With r2SCAN+rVV10//rev-vdW-DF2, we obtain for the reaction Al(CH3)2ClI* → Al(CH3)2Cl* + I* on Al/Cu-terminated θ-CuAl2(101) (remark: this method puts whole depositions too far uphill) a reaction energy (each species adsorbed separately) of -0.63 eV.

With r2SCAN on r2SCAN+rVV10 geometries, we obtain for the reaction Hf-N + H2 → Hf-H + H-N of one molecule with one Hf-N bond in vitreous Hf<sub>2</sub>Si<sub>2</sub>O<sub>5</sub>N<sub>2</sub> (one 2.05-Å bond, selected as giving a low product energy, whose attacked Hf carries 3 N and 3 O and whose leaving N carries 1 Si and 2 Hf, set at 116° and 130° to the bond) (remark: the same calculation in r2SCAN+rVV10 missed its lab check on reaction energies; a learned potential made the glass; other bonds change too; the search is unsure in glasses with a metal; the attacked bond doesn't fully break) a reaction energy (from the free gas and the empty glass, negative if favourable) of -0.39 eV.